Task: estimate the r2SCAN+rVV10 result for initially bare (111)-oriented Cu2O after a surface uptake of 4.8 × 10¹⁴ HBr/cm² (1.24 nm² cell) (remark: a rebuilt layer, which a real surface needn't reach).
Answer: highest occupied level of the slab's upper half (relative to vacuum) -5.84 eV and lowest unoccupied level of the slab's upper half (relative to vacuum) -4.81 eV

Task: estimate the binary-encounter-Bethe (BEB) theory on G0W0 levels//ωB97X-D3(BJ) result for gaseous Co(C2H4)2 (name: bis(ethylene)cobalt) (remark: not checked against measurements; spin-contaminated).
Answer: total electron-impact ionization cross section at 8 eV 0.204 Å², total electron-impact ionization cross section at 10 eV 0.801 Å², total electron-impact ionization cross section at 12 eV 1.60 Å², total electron-impact ionization cross section at 15 eV 3.23 Å², total electron-impact ionization cross section at 20 eV 6.44 Å² and total electron-impact ionization cross section at 30 eV 11.2 Å²

Task: estimate the r²SCAN result for the (H_i + Mo_W) complex in 2H-WS2 (space group P63/mmc) (2H polytype, at the measured lattice, charge -1).
Answer: Bader charge of S (mean over 2 atoms 4.1 Å from the defect's centre) -0.68 e, Bader charge of S (one atom 4.2 Å from the defect's centre) -0.70 e, Bader charge of W (one atom 4.7 Å from the defect's centre) 1.34 e and Bader charge of S (one atom 5.1 Å from the defect's centre) -0.68 e

Q: What does HSE06 ΔSCF on r2SCAN geometries give for the (Vac_Se + In_Zn) complex in zincblende ZnSe (charge -1, atom: Zn with 1 Zn at 2.48 Å and 3 Se at 2.51 to 2.90 Å, 2.0 Å from the defect) (remark: such values missed their lab check, which had only other elements)?
A: The core-level Zn 2p binding-energy shift (relative to the perfect crystal) is -0.78 eV.

Q: What does rev-vdW-DF2 give for Cl transfer to the surface (SiH3Cl* → SiH3* + Cl*) on the Si-terminated NbSi2(10-12) slab with a preadsorbed I layer of 5.2 atoms nm⁻² (1.53 nm² cell) (remark: the saddle has no imaginary mode on a rigid slab; the surface itself rearranges; the layer rearranges into a higher form than its reference, and a lower one may exist)?
A: The Si-Cl distance in the transition state (breaking bond) is 2.92 Å, the net Bader charge on the adsorbate in the transition state is -0.80 e and the zero-point correction to the forward barrier is -0.06 eV.

Task: estimate the r2SCAN ΔSCF on r2SCAN+rVV10 geometries result for an O atom (in C11H10Co2O5; bonded to C, and to 3 W of the surface) of the adsorbed product of the step CCTBA → CO* + C11H10Co2O5* (CCTBA dissociates at its Co-C bond) on clean W(110) (coverage 0.88 per nm²) (remark: not checked against measurements; the product may have lower forms).
Answer: core-level O 1s binding-energy shift (relative to O bonded to C in gaseous CCTBA, after adding the adsorbate-free surface's work function) -2.47 eV, initial-state part of the O 1s shift (relative to O bonded to C in gaseous CCTBA, after adding the adsorbate-free surface's work function) 0.74 eV and final-state (screening) part of the O 1s shift (relative to O bonded to C in gaseous CCTBA, after adding the adsorbate-free surface's work function) -3.21 eV

Q: What does r2SCAN-D4//ωB97X-D3(BJ) give for the gas-phase dissociation YH(NEtMe)2 → Y(NEtMe)2 + H (remark: not checked against measurements)?
A: The bond dissociation energy at 0 K is 2.97 eV.

Task: estimate the rev-vdW-DF2 result for a 3-atom Pt cluster on the β-Si3N4(10-10) surface terminated by 4.5 NH2 and 4.5 NH per nm² (unreacted with the surface) (remark: the same calculation in r2SCAN+rVV10 missed its lab check; may include a change of the surface itself).
Answer: energy of the heaped or upright form less the flat-lying form 0.29 eV

Task: estimate the transition-state theory on r2SCAN+rVV10 result for the reaction GeH3SiH3(g) → GeH3* + SiH3* (dissociative adsorption; GeH3 goes to the Si adatom and SiH3 to the Si rest atom) at an adatom and the nearest rest atom (bare Si and bare Si) on clean adatom-covered Si(111)-(2×2) surface (1.54 nm² cell) (remark: this method missed its lab check on barriers).
Answer: log10 of the rate constant of crossing the barrier in s⁻¹ (from the adsorbed state, 800 °C) 9.4 and log10 of the rate constant of crossing the barrier in s⁻¹ (from the adsorbed state, 1000 °C) 9.7

Q: What does HSE06 give for H interstitial in amorphous In-Ta-O (In:Ta = 5:1) (mean over 4 sites with 2 In around the site) (remark: a learned potential made the glass; not checked against measurements; in r2SCAN it would probably ionise first at most sites)?
A: The lowest single-hop barrier (charge -1, H moves among the metals) is 0.90 eV.

Q: What does rev-vdW-DF2 give for Al(C2H5)3 adsorbed on an aluminum-terminated RuAl(100) slab precovered with 5.6 chlorine atoms per nm² (1.07 nm² cell) (remark: this method missed its lab check on clean surfaces; the search may have missed a lower arrangement of the layer)?
A: The adsorption energy (negative if bound) is -1.76 eV.

Q: What does CCSD(T)//ωB97X-D3(BJ) give for the gas-phase dissociative ionization e⁻ + NbF4(NCO) → NbF3(NCO)⁺ + F + 2 e⁻ (remark: not checked against measurements)?
A: The thermochemical threshold energy at 0 K is 12.91 eV.

Q: What does HSE06 on r2SCAN geometries give for an In atom (bonded to 5 O; 3.65 Å from the defect) at an O vacancy holding one H (charge -1; as H on metal; the missing O was bonded to 3 Zn; nearest metals Zn at 1.7 Å, Zn at 1.7 Å, Zn at 2.8 Å, Zn at 3.1 Å and In at 3.1 Å) in a-In-Zn-O (cation ratio In:Zn = 1:2) (remark: such values missed their lab check, which had only other elements; a learned potential made the glass; it may ionize in a larger cell; metals trap two of the electrons, and in HSE06 such forms are almost never as stable as charge +1; includes a lasting rearrangement of the glass; the sign means little, as η is near 1)?
A: The quadrupole coupling C_Q of ¹¹⁵In is -290 MHz.

Task: estimate the TASK result for O_i near the a-Al2O3/a-In3GaZn2O8 interface (2.4 Å into the amorphous In3GaZn2O8 from interface 1, bonded to 2 Ga + 1 O at charge +2, bonded to 2 Ga + 1 Zn at charge -2) (remark: one site in one model; one charge is only metastable; the glass itself may hold the carrier; the defect moves or rebonds away from this site; not converged with the cell's size; the same calculation in HSE06 missed its lab check).
Answer: transition level above valence band of amorphous In3GaZn2O8 (+2/+1) -0.50 eV

Q: What does optB88-vdW//rev-vdW-DF2 give for the reaction Al(C2H5)(CH3)* → Al(C2H5)* + CH3* on Al-terminated D023-ZrAl3(110) (remark: the same calculation in rev-vdW-DF2 missed its lab check)?
A: The activation barrier from the adsorbed reactant is 0.01 eV.

Q: What does transition-state theory with Eckart tunneling on PBE0-D3(BJ)//ωB97X-D3(BJ) give for the protonolysis reaction Si(NH2)(OCH3)3(g) + NH3(g) → Si(NH2)2(OCH3)2(g) + CH3OH(g) (remark: the same calculation in ωB97M-V missed its lab check on rates)?
A: The log10 of the rate constant in cm³ molecule⁻¹ s⁻¹ (100 °C, high-pressure limit) is -28.5, the log10 of the rate constant in cm³ molecule⁻¹ s⁻¹ (200 °C, high-pressure limit) is -25.6, the log10 of the rate constant in cm³ molecule⁻¹ s⁻¹ (300 °C, high-pressure limit) is -23.7 and the log10 of the rate constant in cm³ molecule⁻¹ s⁻¹ (400 °C, high-pressure limit) is -22.3.

Q: What does LAK on r2SCAN geometries give for an O atom (bonded to 3 In and 1 Zn; to 3 In without the defect; 2.22 Å from the defect) at an O vacancy with one H 3.9 Å away (charge +1; as H on metal; the missing O was bonded to 1 In and 3 Zn; the metals nearest to the vacant site are Zn at 2.0 Å, Zn at 2.1 Å, Zn at 2.4 Å, In at 2.5 Å and In at 3.0 Å) in amorphous mixed oxide of indium, gallium and zinc in the atomic proportions 3:1:1 (remark: such values missed their lab check; a learned potential made the glass)?
A: The quadrupole coupling C_Q of ¹⁷O is 2.55 MHz.

Q: What does r2SCAN+rVV10 give for the etch step CF3I(g) → CF3 (on 1 O) + I (on 1 Al), with the surface's O-Al and O-Al formed, and O-Al parted (CF3I breaking its C-I bond) on bare surface of noncrystalline Al2O3 (1.11 nm² cell) (remark: one patch of a glass that a learned potential made; charges from the smooth valence density)?
A: The Bader charge of the reacting Al atom at the transition state is 2.42 e, the Bader charge of the reacting O atom at the transition state is -1.66 e, the Bader charge of the reacting C atom at the transition state is 2.56 e and the Bader charge of the reacting I atom at the transition state is -0.62 e.

Task: estimate the r²SCAN result for B interstitial at the (112)[1-10] symmetric tilt GB in C11b WSi2 (most stable interstitial site, one solute atom per 0.82 nm²) (remark: not checked against measurements).
Answer: segregation energy from an interstitial site in bulk WSi2 (negative if bound) -1.86 eV

Task: estimate the ωB97M-V/C-PCM//B3LYP-D4 with no outer waters result for the aqueous equilibrium [TiO(H2O)5]²⁺ + C4H6O5 ⇌ [TiO(C4H6O5)(H2O)4]²⁺ + H2O (ligand, in any protonation state: L-malate) (remark: not checked against measurements, and ωB97M-V/SMD's mean absolute error on binding constants is 9.3 log units).
Answer: log10 of the equilibrium constant at 25 °C -1.1

Q: What does r2SCAN+rVV10 give for the band of the bend of OH bonded to Si (the lower in wavenumber of 2 such; one mode per cell) at the reacting site after the step Mg-O-H* + Hf(NMe2)4 → Mg-O-Hf(NMe2)3* + HNMe2 (earlier: MgCp2 binds at O-H and loses Cp as CpH, then H2O replaces the grafted group's Cp with OH, releasing CpH) on α-cristobalite SiO2(101) with 4.9 single silanols per nm² (1.6 nm² cell) (remark: the product may have lower forms)?
A: The share of the named motion in the band is 79 %.

Task: estimate the ωB97M-V/SMD//B3LYP-D4 result for the aqueous-phase H3PO4 attack that cleaves the Ti–O bond of the Ti-silicate model cluster TiF3-OSi(OH)3 (3 further explicit waters, etchant at 1 mol/L, a path on which the metal first binds the new group) (remark: this method missed its lab check; includes the metal's uptake of water; the metal may hold too few waters; forms with a further bridge, which can be much lower, were left out).
Answer: Gibbs energy of the product complex relative to the separated reactants (25 °C) -43.7 kJ/mol

Q: What does ωB97X-D3(BJ) give for gaseous IrCp(vtms)⁻ (doublet, rearranged, anion of: (cyclopentadienyl)(vinyltrimethylsilane)iridium)?
A: The zero-point energy is 6.448 eV.

Task: estimate the HSE06 ΔSCF on r2SCAN+rVV10 geometries result for a surface In atom (bonded to 3 P, and to S of the adsorbate; 0.2 Å below the adsorbate-free surface's top heavy atom) beside the adsorbed product of the step H2S → SH* + H* (H2S dissociates at a bond to H) on bare InP(110) (coverage 0.68 per nm²) (remark: its lab check passed, but had no case like this; its calibration, in a metal, may not carry over; the product may have lower forms).
Answer: core-level In 3d5/2 binding energy (from the vacuum level of the adsorbate-free surface, calibrated to one measured line) 449.04 eV

Task: estimate the HSE06 on r2SCAN geometries result for an O atom (bonded to 2 In and 1 Ga; 3.31 Å from the defect) at an O vacancy with one H 3.7 Å away (charge -1; as H on metal; the missing O was bonded to 4 In; the metals nearest to the vacant site are Ga at 1.7 Å, In at 1.7 Å, In at 1.8 Å, In at 3.2 Å and Zn at 3.6 Å) in amorphous In-Ga-Zn oxide (In:Ga:Zn = 4:1:1) (remark: such values missed their lab check; a learned potential made the glass; it may ionize in a larger cell; metals trap two of the electrons, and in HSE06 such forms are almost never as stable as charge +1).
Answer: quadrupole coupling C_Q of ¹⁷O 4.44 MHz

Q: What does HSE06 ΔSCF on r2SCAN+rVV10 geometries give for a C atom (in C3H9Si; bonded to 3 H and Si; one of 3 alike) of reacted SiMe3Cl (split into C3H9Si (on O) and Cl (on Ga)) on hydroxylated β-Ga2O3(010) at a terminal OH coverage of 5.8 nm⁻² and a bridging OH coverage of 5.8 nm⁻² (coverage 0.73 per nm²) (remark: its lab check passed, but had no case like this; other products may be lower)?
A: The core-level C 1s binding energy (from the vacuum level of the adsorbate-free surface, calibrated to one measured line) is 289.44 eV.

Q: What does RPBE give for diffusion of the Si self-interstitial along the coincidence interface of tetragonal MoSi2(110) with β-Si3N4(0001) (matched at 3:1 surface cells, rotated by 29.9°, Si3N4 strained by 3.1% and 2.8%) (remark: the same calculation in r2SCAN missed its lab check; an idealized interface)?
A: The segregation energy from the same defect in bulk MoSi2 (negative if bound) is -5.20 eV.

Q: What does r2SCAN on HSE06 geometries give for the (H_i + Y_Al) complex in wurtzite AlN (charge 0, spin 1/2, about Cs symmetry, nucleus: Al with 4 N at 1.85 to 1.93 Å and 1 H at 2.00 Å, 2.0 Å from the atom with the most spin, mean of 2 alike) (remark: this charge is never the stable one)?
A: The quadrupole coupling eQVzz/h of ²⁷Al is 4.21 MHz and the net spin on the atom (in its Voronoi cell) is 0.002 electrons.

Task: estimate the RPBE//rev-vdW-DF2 result for the loss of one F atom from adsorbed CH3F to the Ir(100) surface, leaving CH3* and F* (remark: not checked against measurements).
Answer: reaction energy (each species adsorbed separately) -0.39 eV

Task: estimate the ωB97M-V//ωB97X-D3(BJ) result for the gas-phase dissociation YCl2(NEt2)⁺ → YCl2⁺ + NEt2 (remark: not checked against measurements).
Answer: dissociation energy at 0 K 2.82 eV

Q: What does BEEF-vdW on rev-vdW-DF2 geometries give for an ordered monolayer of the phosphonic acid C18H39O3P (R-PO(OH)2 → RPO3* + H2, R = octadecyl) on clean Rh(111) (3.22 molecules per nm², 1 per cell) (remark: this kind of calculation missed its lab check; such changes were mostly too negative)?
A: The change in work function on coating is -0.60 eV.

Q: What does harmonic transition-state theory on r2SCAN+rVV10//rev-vdW-DF2 give for the splitting of surface-bound SiH3I into surface-bound SiH3 and one iodine adatom on the silicon/titanium-terminated (131) face of C54 TiSi2 (a-axis shortest, c-axis longest) (remark: the same calculation in rev-vdW-DF2 missed its lab check on barriers; it probably has a faster way to split; no saddle, as the path falls straight to the products)?
A: The log10 of the forward rate constant in s⁻¹ (200 °C) is 13.0, the log10 of the forward rate constant in s⁻¹ (300 °C) is 13.1, the log10 of the forward rate constant in s⁻¹ (400 °C) is 13.1, the log10 of the backward rate constant in s⁻¹ (300 °C, per site at unit coverages) is 2.2 and the log10 of the reaction probability per collision from the gas (300 °C) is 0.0.